First-principles data

formula & system & method & remark & result \\
\hline
amorphous HfO$_{2}$ surface bearing 6.7 OH groups per nm² & reaction OctPO3H2 → C8H18O3P* + H* (by O-H scission; OctPO3H2 = octylphosphonic acid), 2.39 nm² supercell, gas pressure 10 Pa & transition-state theory on ωB97M-V//r2SCAN+rVV10 & r2SCAN+rVV10 missed its lab check on sticking probabilities; a lower path may exist; one patch of a glass that a learned potential made; the product can fall back, so it assumes a further step that takes 1 s; with estimated vibrations & log10 of the net rate per site in s⁻¹, ignoring competing reactions (150 °C) 4.2; log10 of the net rate per site in s⁻¹, ignoring competing reactions (250 °C) 3.9; log10 of the net rate per site in s⁻¹, ignoring competing reactions (350 °C) 3.3; log10 of the net rate per site in s⁻¹, ignoring competing reactions (450 °C) 0.8 \\
NH$_{2}$/H-terminated Si(100)-(2×1) (one of each per dimer, all NH$_{2}$ on the same side of the dimer row) & reaction N-H* + MoCl5 → N-MoCl4* + HCl, 1.18 nm² supercell, gas pressure 10 Pa & transition-state theory on r2SCAN+rVV10 & this method missed its lab check on sticking probabilities; a higher saddle may lie on the way; includes a rearrangement of the surface; other bonds change too; the adsorbed by-product has given its proton to another atom; the adsorbed molecule has a nearly broken bond; the saddle covers only part of the step; the saddle may be that of another motion & log10 of the net rate per site in s⁻¹, ignoring competing reactions (150 °C) -1.6; log10 of the net rate per site in s⁻¹, ignoring competing reactions (250 °C) 1.8; log10 of the net rate per site in s⁻¹, ignoring competing reactions (350 °C) 3.7; log10 of the net rate per site in s⁻¹, ignoring competing reactions (450 °C) 4.0 \\
bare Ru(0001) & reaction C2H5S* → C2H4 + SH* at a full inhibitor layer of diethyl sulfide (bound by Et2S → C2H5S* + C2H5*; 2.5 per nm²), 1.57 nm² cell & transition-state theory on optB88-vdW//r2SCAN+rVV10 & r2SCAN+rVV10 missed its lab check on layers' densities and losses; the reference surface relaxed to a lower form; with estimated vibrations & log10 of the rate constant of the forward reaction in s⁻¹ (250 °C) 0.7 \\
Mo(110), with half a layer of O in threefold hollows (2×1) & reaction HfCl4 → HfCl3* + Cl* at a full inhibitor layer of (dimethylamino)trimethylsilane (bound by SiMe3(NMe2) → SiC3H9* + C2H6N*; 1.1 per nm²), 1.82 nm² cell & optB88-vdW//r2SCAN+rVV10 & not checked against measurements & reaction energy (from the separated reactants to the adsorbed products) -1.24 eV \\
Si$_{0.5}$Ge$_{0.5}$(100) terminated with OH on the Si atom and H on the Ge atom of every dimer, on alternate sides of the row & reaction O-[C3H9Si]* + MoCl5 → O-MoCl4* + [C3H9Si]Cl at a full inhibitor layer of (dimethylamino)trimethylsilane (bound by SiMe3(NMe2) + H* → SiC3H9* + C2H7N; 3.3 per nm²), 1.22 nm² supercell, gas pressure 10 Pa & transition-state theory on optB88-vdW//r2SCAN+rVV10 & not checked against measurements; a higher saddle may lie on the way; an electron may have moved between the precursor and the surface; from a constrained structure, not a true saddle; one random arrangement of the alloy; with estimated vibrations & Arrhenius activation energy of the reaction from the adsorbed state (400 °C) 3.88 eV; log10 of the rate constant of the reaction from the adsorbed state in s⁻¹ (400 °C) -16.2; log10 of the reaction probability per collision (400 °C) -27.1 \\
bare (100) face of TiN & reaction [C2H5S2]* + Ru(EtCp)2 → EtCp* + [C2H5S2]Ru(EtCp)* (Ru(EtCp)2 = bis(ethylcyclopentadienyl)ruthenium) at a full inhibitor layer of 1,2-ethanedithiol (bound by ethanedithiol → C2H5S2* + ½ H2; 3.4 per nm²), less one molecule per cell,, 1.78 nm² supercell, gas pressure 10 Pa & transition-state theory on r2SCAN+rVV10 & not checked against measurements; an unconfirmed saddle; other bonds change too; the product can fall back, so it assumes a further step that takes 1 s; the reference layer relaxed to a lower form; with estimated vibrations & log10 of the net rate per site in s⁻¹, ignoring competing reactions (150 °C) -14.3; log10 of the net rate per site in s⁻¹, ignoring competing reactions (250 °C) -14.2; log10 of the net rate per site in s⁻¹, ignoring competing reactions (350 °C) -14.1 \\
a-Si$_{3}$N$_{4}$ with an areal density of 4.3 per nm² for NH$_{2}$ and 4.3 per nm² for NH & reaction Ru(tmm)(CO)3 → Ru(tmm)(CO)2* + CO (Ru(tmm)(CO)3 = tricarbonyl(trimethylenemethane)ruthenium) at a full inhibitor layer of 1,2-ethanedithiol (bound by ethanedithiol + NH2* → C2H5S2* + NH3; 3.4 per nm²), in-plane cell area 1.16 nm² & ωB97M-V//r2SCAN+rVV10 & not checked against measurements; its edge-sharing tetrahedra may be unusually reactive; one patch of a glass that a learned potential made; the reference layer relaxed to a lower form; the slab has a lower form & transition-state energy (relative to the separated reactants) 1.58 eV; shift of the transition-state energy by the inhibitor (inhibited less uninhibited surface, each at its best site) 0.73 eV; reaction energy (from the separated reactants to the adsorbed products) 1.50 eV; reaction energy (from the separated reactants to the separated products) 1.48 eV \\
bare W(110) surface & reaction MoCl5 → MoCl4* + Cl* at a full inhibitor layer of phenol (bound by phenol → C6H5O* + ½ H2; 2.7 per nm²), in-plane cell area 1.48 nm² & r2SCAN+rVV10 & not checked against measurements; other bonds change too; the inhibitors move aside, over an unknown barrier & reaction energy (from the separated reactants to the adsorbed products) -2.16 eV \\
bare Cu(111) surface & reaction Cu-[C4H11Si]* + HfCl4 → Cu-HfCl3* + [C4H11Si]Cl at a full inhibitor layer of butylsilane (bound by SiH3(nBu) → SiC4H11* + ½ H2; 6.1 per nm²), less one molecule per cell,, 1.48 nm² supercell, gas pressure 10 Pa & transition-state theory on rev-vdW-DF2//r2SCAN+rVV10 & not checked against measurements; from a constrained structure, not a true saddle; with estimated vibrations & Arrhenius activation energy of the reaction from the adsorbed state (250 °C) 2.34 eV; log10 of the rate constant of the reaction from the adsorbed state in s⁻¹ (250 °C) -9.8; log10 of the reverse rate constant in s⁻¹ (250 °C) 9.7; log10 of the reaction probability per collision (250 °C) -23.5 \\
bare C54-phase TiSi$_{2}$(001) & reaction C4H9S* + H2 → BuSH + H* at a full inhibitor layer of butanethiol (bound by BuSH → C4H9S* + H*; 5.1 per nm²), 1.57 nm² supercell, gas pressure 10 Pa & transition-state theory on r2SCAN+rVV10 & this method missed its lab check on layers' densities and losses; the slab has a lower form & Arrhenius activation energy of desorption of the gaseous product (250 °C) 1.33 eV; log10 of the prefactor of desorption of the gaseous product in s⁻¹ (250 °C) 18.1; log10 of the rate constant of desorption of the gaseous product in s⁻¹ (250 °C) 5.3 \\
clean Cu(111) relative to clean a-Al$_{2}$O$_{3}$ & initial uptake of tetrakis(tert-butoxo)hafnium with no inhibitor, precursor partial pressure 10 Pa & transition-state theory on r2SCAN+rVV10 (no better than guessing on published processes) & this method missed its lab check on sticking probabilities; first steps on ideal surfaces, not a film's selectivity; one patch of a glass that a learned potential made; the limits are for a further step that takes 1 s or no time; this approach missed its lab check on selectivity; uptake on bare Al2O3 may be too high & lower limit of log10 of the uptake rate on Cu(111) over that on bare Al2O3 (350 °C) -3.9; upper limit of log10 of the uptake rate on Cu(111) over that on bare Al2O3 (350 °C) -0.2 \\
bare Pt(111) surface & (ethylcyclopentadienyl)(pyrrolyl)ruthenium adsorbed, 1.07 nm² supercell, gas pressure 10 Pa & transition-state theory on optB88-vdW//r2SCAN+rVV10 & not checked against measurements; a lower, reacted state exists; its electronic state is in doubt & log10 of the equilibrium fractional coverage by the intact molecule, ignoring reactions (250 °C) 0.0 \\
model of the native oxide film on cobalt, wurtzite CoO(0001) with bridging OH at a surface density of 5.7 nm⁻² & bis(ethylcyclopentadienyl)ruthenium adsorbed on a full inhibitor layer of (dimethylamino)trimethylsilane (bound by SiMe3(NMe2) + H* → SiC3H9* + C2H7N; 2.8 per nm²), less one molecule per cell,, in-plane cell area 1.40 nm² & transition-state theory on rev-vdW-DF2//r2SCAN+rVV10 & not checked against measurements; this method nearly closes the oxide's gap; with estimated vibrations & Arrhenius activation energy of molecular desorption (250 °C) 0.72 eV; log10 of the rate constant of molecular desorption in s⁻¹ (150 °C) 9.6; log10 of the rate constant of molecular desorption in s⁻¹ (250 °C) 11.3; log10 of the rate constant of molecular desorption in s⁻¹ (350 °C) 12.4 \\
methylated amorphous SiO2 (a model of SiOCH), with 2.8 Si-CH3 and 1.4 OH per nm² & bis(1-dimethylamino-2-propoxo)nickel adsorbed, 1.45 nm² cell & r2SCAN+rVV10 & one patch of a glass that a learned potential made; the slab may have a lower form & change in the cell's dipole moment on adsorption (positive if its positive end points outward) 0.39 e Å; zero-point correction to the adsorption energy 0.03 eV; harmonic entropy of adsorption (250 °C, 1 bar) -209 J/(mol K) \\
bare cubic TaN(100), distorted & 3-hexyne adsorbed, in-plane cell area 1.54 nm² & r2SCAN+rVV10 & not checked against measurements; a structure isn't fully relaxed; the ideal slab's distortion is peculiar to this cell & molecular adsorption energy (negative if bound) -2.47 eV \\
rutile SnO$_{2}$(110) with 4.7 nm⁻² terminal OH and 4.7 nm⁻² bridging OH & reaction O-H* + RuO4 → O-RuO3(OH)*, 1.29 nm² supercell, gas pressure 10 Pa & transition-state theory on r2SCAN+rVV10 & this method missed its lab check on sticking probabilities; sensitive to the slab's thickness & Arrhenius activation energy of the reaction from the adsorbed state (250 °C) 0.97 eV; log10 of the prefactor of the reaction from the adsorbed state in s⁻¹ (250 °C) 11.0; log10 of the rate constant of the reaction from the adsorbed state in s⁻¹ (250 °C) 1.6; log10 of the forward rate per site in s⁻¹, ignoring the reverse reaction (250 °C) -5.8 \\
amorphous Ta2O5 with 4.7 OH per nm², carrying the product of Ru(PhEt)(Et-chd) → RuC8H12* + C8H10* (and then C8H10 leaves to the gas) & H2 adsorbed, in-plane cell area 1.27 nm² & r2SCAN+rVV10 & not checked against measurements; includes a rearrangement of the surface; one patch of a glass that a learned potential made; the precursor's own reaction is doubtful; the slab has a lower form & molecular adsorption energy (negative if bound) -0.19 eV \\
amorphous TiO$_{2}$ surface model with OH at 4.1 nm⁻² and a bound Mo(C$_{6}$H$_{6}$) species produced from Mo(C$_{6}$H$_{6}$)$_{2}$ with loss of C$_{6}$H$_{6}$ & reaction Mo(C6H6)* + H2 → MoH(C6H6)* + H* (with that H on an atom that held the fragment), in-plane cell area 1.46 nm² & rev-vdW-DF2//r2SCAN+rVV10 & not checked against measurements; one patch of a glass that a learned potential made; the precursor's own reaction is doubtful; the reference surface relaxed to a lower form & reaction energy (from the separated reactants to the adsorbed products) 0.50 eV \\
hydroxylated hexagonal La2O3(0001), with 10.0 OH per nm² & reaction O-H* + HfCl4 → O-HfCl3* + HCl at a full inhibitor layer of aniline (bound by aniline + OH* → C6H6N* + H2O; 3.3 per nm²), less one molecule per cell,, 1.20 nm² cell & optB88-vdW//r2SCAN+rVV10 & not checked against measurements; from a constrained structure, not a true saddle; the slab has a lower form; the surface has many forms, and lower ones may exist; the true top may be higher & transition-state energy (relative to the separated reactants) -1.16 eV; activation barrier (from the adsorbed state) 0.59 eV; shift of the transition-state energy by the inhibitor (inhibited less uninhibited surface, each at its best site) 1.15 eV \\
OH-terminated disordered RuO$_{2}$ layer on Ru(0001) at 3.8 OH/nm², modelling native ruthenium oxide & reaction [C5H7O2]* + Ru(tmm)(CO)3 → [C5H7O2]Ru(tmm)(CO)2* + CO (Ru(tmm)(CO)3 = tricarbonyl(trimethylenemethane)ruthenium) at a full inhibitor layer of acetylacetone (enol) (bound by Hacac + OH* → C5H7O2* + H2O; 2.5 per nm²), in-plane cell area 1.57 nm² & rev-vdW-DF2//r2SCAN+rVV10 & not checked against measurements; its electronic state is in doubt; one patch of a glass that a learned potential made & transition-state energy (relative to the separated reactants) 0.80 eV; activation barrier (from the adsorbed state) 1.63 eV; reaction energy (from the separated reactants to the adsorbed products) 0.41 eV; reaction energy (from the separated reactants to the separated products) 0.72 eV \\
amorphous Al$_{2}$O$_{3}$ surface bearing 7.2 OH groups per nm² & reaction O-H* + GaCl3 → O-GaCl2* + HCl at a full inhibitor layer of aniline (bound by aniline + OH* → C6H6N* + H2O; 4.5 per nm²), 1.11 nm² supercell, gas pressure 10 Pa & transition-state theory on r2SCAN+rVV10 & not checked against measurements; from a constrained structure, not a true saddle; one patch of a glass that a learned potential made; the slab has a lower form; the top may be a constrained point on the way into the layer; with estimated vibrations & Arrhenius activation energy of the reaction from the adsorbed state (250 °C) 1.58 eV; log10 of the prefactor of the reaction from the adsorbed state in s⁻¹ (250 °C) 13.1; log10 of the rate constant of the reaction from the adsorbed state in s⁻¹ (250 °C) -2.2; log10 of the reverse rate constant in s⁻¹ (250 °C) 1.6; log10 of the reaction probability per collision (250 °C) -15.8 \\
amorphous InGaZnO$_{4}$ surface bearing 6.9 OH groups per nm² & reaction O-H* + Ru(EtCp)2 → O-Ru(EtCp)* + EtCpH (Ru(EtCp)2 = bis(ethylcyclopentadienyl)ruthenium) at a full inhibitor layer of aniline (bound by aniline + OH* → C6H6N* + H2O; 4.3 per nm²), less one molecule per cell,, in-plane cell area 1.16 nm² & rev-vdW-DF2//r2SCAN+rVV10 & not checked against measurements; a spectator ligand has slipped on or left its metal; from a constrained structure, not a true saddle; one patch of a glass that a learned potential made; the slab has a lower form & transition-state energy (relative to the separated reactants) 2.68 eV; shift of the transition-state energy by the inhibitor (inhibited less uninhibited surface, each at its best site) 1.96 eV \\
amorphous WO3 with 4.1 OH per nm² (a model of tungsten's native oxide), carrying the product of O-H* + Mo(MeCp)(CO)2(NO) → O-Mo(CO)2(NO)* + MeCpH & H2 adsorbed, 1.46 nm² cell & r2SCAN+rVV10 & includes a rearrangement of the surface; one patch of a glass that a learned potential made; the precursor's own reaction is doubtful & change in the cell's dipole moment on adsorption (positive if its positive end points outward) 0.18 e Å; zero-point correction to the adsorption energy 0.15 eV; harmonic entropy of adsorption (250 °C, 1 bar) -116 J/(mol K) \\